1. ordered MgS0.25Se0.25Te0.5 in Pm: DFT (PBE) average Mg-site bond length (4 nearest neighbors) 2.679 Å